First-principles data

PBEsol run on In₃AgRh₂ (No. 123) finished: formation energy = -0.3 eV/atom